DFT results

Mn at the Σ9 (114)[1-10] symmetric tilt grain boundary in bcc Mo, substituting for Mo 1.9 Å from the boundary plane, one solute atom per 0.84 nm² | DFT-r2SCAN (remark: this method missed its lab check) | energy of the segregated solute minus that of the solute on a substitutional site in bulk Mo -0.05 eV